* tetragonal RbCrF$_{3}$ perovskite, compare: mixture: LDA volume in LDA 13.93 Å³ per atom, formation energy in LDA -2.577 eV per atom, largest moment on an atom in LDA 2.98 μB
* NaAgCu$_{2}$O$_{4}$ [C2/m]: r²SCAN+rVV10 volume 11.4 Å³/atom
* La$_{2}$CoCrO$_{6}$ [R$\bar{3}$]: r²SCAN+U density 7.04 g/cm³, energy above competing phases -2 meV/atom
* zinc-blende gallium nitride: r²SCANh calculated least direct gap 2.93 eV, density 6.16 g/cm³, energy above competing phases 8 meV/atom; vs measured: band gap = 3.27 eV (zincblende, direct), density = 6.095 g/cm³ (zincblende)
* Sc$_{3}$CoC$_{4}$H [Immm]: r²SCAN density 4.52 g/cm³, energy above competing phases 4 meV/atom, cohesive energy 6.03 eV/atom, states at Fermi level 0.18 per eV per atom
* Mn(OH)Br [P6$_{3}$mc]: r²SCAN+rVV10 volume 14.4 Å³/atom
* Y166 [P6/mmm]: r²SCAN+rVV10 volume 19.2 Å³/atom
* Li$_{7}$Rh$_{6}$In$_{3}$ [R$\bar{3}$m]: r²SCAN formation energy -0.31 eV/atom
* Na6Ru3O10 [C2]: r²SCAN formation energy -1.50 eV/atom
* CoMnS$_{2}$ [P$\bar{4}$m2]: r²SCAN formation energy -0.79 eV/atom
* Ta2RuOs [I4/mmm]: PBE net magnetic moment 0.00 μB/atom
* WIr$_{3}$ [Pm$\bar{3}$m]: r²SCAN shear modulus 224 GPa, Young's modulus 562 GPa
* BaAg$_{4}$Ga$_{4}$ [I422]: r²SCAN net magnetic moment 0.00 μB/atom
* Ca2SiO4 [P63mc]: r²SCAN formation energy -3.09 eV/atom; vs measured: Ca2SiO4 (orthorhombic): formation enthalpy = -2318 kJ/mol, or -3.432 eV/atom
* zinc metagermanate [Aem2]: r²SCAN volume 14.9 Å³/atom
* Sr6NiZn2 [I4/m]: r²SCAN net magnetic moment 0.09 μB/atom